First-principles data

orthorhombic CuPtMn (Pmm2) by DFT-r2SCAN -> crystallographic density Dx 12.69 g cm⁻³, formation energy with respect to competing phases 35 meV atom⁻¹, atomization energy per atom 4.74 eV per atom, N(EF) 0.14 per eV per atom
La2AgO4 (I4/mmm) by DFT-HSE06 -> crystallographic density Dx 7.03 g cm⁻³, formation energy with respect to competing phases 57 meV atom⁻¹
monoclinic CdScCeH7 (C2/m) by r2SCAN+rVV10 -> crystallographic density Dx 5.10 g cm⁻³, formation energy with respect to competing phases 93 meV atom⁻¹, atomization energy per atom 3.04 eV per atom, N(EF) 0.05 per eV per atom
orthorhombic Mo3CaN5 (Pma2), no spin by DFT-r2SCAN -> crystallographic density Dx 6.19 g cm⁻³, atomization energy per atom 5.53 eV per atom, N(EF) 0.398 per eV per atom